## Ga<sub>8</sub>Te<sub>3</sub>Se<sub>4</sub>S [#1], P<sub>Se</sub> defect (site 3 of 4), site fraction 1/8
LDA results
remark: doubtful
net spin moment of the cell: 0.000 μB
largest spin moment on one atom: 0.000 μB

## manganese(II) fluoride (MnF<sub>2</sub>) [#60], V<sub>F</sub><sup>0</sup> defect, cell size N<sub>atoms</sub> = 24
r2SCAN results
net spin moment of the cell: 1 μB
largest spin moment on one atom: 4.458 μB

## ordered ZnSe<sub>0.5</sub>Te<sub>0.5</sub> [#156], V<sub>Zn</sub><sup>0</sup> defect (site 6 of 8), cell size N<sub>atoms</sub> = 48
LDA results
remark: doubtful
net spin moment of the cell: 0.222 μB
largest spin moment on one atom: 0.059 μB

## Ga<sub>6</sub>InN<sub>7</sub> [#146], C<sub>N</sub> defect (site 1 of 3), site fraction 1/14
TASK results
net spin moment of the cell: 1 μB
largest spin moment on one atom: 0.296 μB

## zircon scandium vanadate, Na<sub>V</sub> defect, site fraction 1/8
PBEsol results
net spin moment of the cell: 4 μB
largest spin moment on one atom: 0.629 μB

## rhombohedral barium titanate, Na<sub>Ba</sub> defect, site fraction 1/9
PBEsol results
remark: doubtful
net spin moment of the cell: 0.972 μB

## RuLaCa<sub>2</sub>O<sub>6</sub> [#148], Fe<sub>Ru</sub> defect, site fraction 1/4
PBEsol results
remark: doubtful: the moment doesn't fit the electron count, so bands are partly filled on this k-mesh
net spin moment of the cell: 11.85 μB
largest spin moment on one atom: 2.369 μB

## TaMnBa<sub>4</sub>O<sub>8</sub> [#65], V<sub>Ba</sub><sup>0</sup> defect (site 1 of 2), cell size N<sub>atoms</sub> = 28
PBEsol results
remark: doubtful: the cell isn't fully relaxed
net spin moment of the cell: 6.001 μB
largest spin moment on one atom: 2.618 μB

## Rb<sub>2</sub>SiH<sub>5</sub>F [#107], V<sub>H</sub><sup>0</sup> defect (site 1 of 2), cell size N<sub>atoms</sub> = 36
SOGGA results
net spin moment of the cell: 1 μB
largest spin moment on one atom: 0.124 μB

## MgV4S8 [F-43m], Te substituting for S (4-fold site), 1 in 32
r²SCAN+rVV10 results
net spin moment of the cell: 24 μB
largest spin moment on one atom: 1.584 μB

## Mg2Cd3SSe4 [Imm2], neutral Cd vacancy (next to 1 S and 3 Se), 30-atom cell
PBEsol results
remark: doubtful: it relaxed to a cell whose proportions differ from the given one's by over 8%
net spin moment of the cell: 0.098 μB
largest spin moment on one atom: 0.034 μB

## ScGa3Al2N6 [P-4m2], neutral N vacancy (site 2 of 3), 48-atom cell
r²SCAN+rVV10 results
remark: doubtful: the moment doesn't fit the electron count, so bands are partly filled on this k-mesh
net spin moment of the cell: 0.565 μB
largest spin moment on one atom: 0.050 μB

## GaAl4P4As [I-4], neutral Ga vacancy, 40-atom cell
WC results
net spin moment of the cell: 3 μB
largest spin moment on one atom: 0.206 μB

## BiInO<sub>4</sub> [#13], N<sub>O</sub> defect (next to 2 Bi and 1 In), site fraction 1/16
r²SCAN+rVV10 results
net spin moment of the cell: 1 μB
largest spin moment on one atom: 0.832 μB

## La<sub>2</sub>GeS<sub>5</sub> [#55], V<sub>Ge</sub><sup>0</sup> defect, cell size N<sub>atoms</sub> = 32
rVV10 results
net spin moment of the cell: 0.059 μB
largest spin moment on one atom: 0.011 μB

## InGaSe2 [Pmma], Hg substituting for In, 1 in 8
rVV10 results
remark: doubtful: the moment doesn't fit the electron count, so bands are partly filled on this k-mesh
net spin moment of the cell: 0.551 μB
largest spin moment on one atom: 0.035 μB